PET-OMat-S (machine-learned potential) gives the Re_Cu defect (site 2 of 2) in kesterite Cu2ZnSnS4 (1 in 8) a substitution energy of 2.95 eV.